Calculated properties

DFT-r2SCAN gives orthorhombic LuGa2 [Imma] an intraband plasma frequency of 4.62 eV, a Fermi-surface rms average of v_F of 6.03 ×10⁵ m/s, a ρ_0 × λ of 14.6 ×10⁻¹⁶ Ω m², a smallest principal plasma frequency of 4.26 eV, a maximum Drude plasma frequency of 5.26 eV and a product of resistivity and electron mean free path along the most favourable axis of 10.7 ×10⁻¹⁶ Ω m².

DFT-r2SCAN predicts that monoclinic AgAu3ZnGa [P21/m] has an intraband plasma frequency of 6.36 eV, a Fermi-surface rms average of v_F of 9.91 ×10⁵ m/s, a ρ_0 × λ of 12.8 ×10⁻¹⁶ Ω m², a smallest principal plasma frequency of 6.21 eV, a maximum Drude plasma frequency of 6.48 eV and a product of resistivity and electron mean free path along the most favourable axis of 12.3 ×10⁻¹⁶ Ω m².